When MnPtS$_4$ (C2/m, No. 12) is calculated with r²SCAN+rVV10, the formation energy from the elements is -0.66 eV per atom.
We ran HSE03 on Mn$_2$VSi (F-43m, No. 216) (remark: doubtful) and found that its magnetic moment is 0.25 μ_B/atom.